* bare Ru(0001) surface, surface Ru atom (bonded to H and 9 Ru, and to C of the adsorbate; level with the adsorbate-free surface's top heavy atom; one of 3 alike) beside reacted RuCp2 (split into C10H9Ru (on Ru) and H (on Ru)), coverage = 0.99/nm2: r²SCAN+rVV10 (remark: other products may be lower) Ru–H bond length 1.88 Å, Ru-Ru bond length (min) 2.58 Å, longest Ru–Ru bond length 2.80 Å, r(Ru_surf–C_ads) 2.28 Å
* bare (110) face of RuAl, surface Ru atom (bonded to H, 6 Al and 4 Ru; level with the adsorbate-free surface's top heavy atom) beside intact adsorbed SiMe3(NMe2), coverage = 1.00/nm2: r²SCAN+rVV10 Ru–H bond length 2.07 Å, minimum Ru–Al bond length 2.58 Å, longest Ru–Al bond length 2.59 Å, Ru-Ru bond length (min) 2.98 Å, longest Ru–Ru bond length 3.03 Å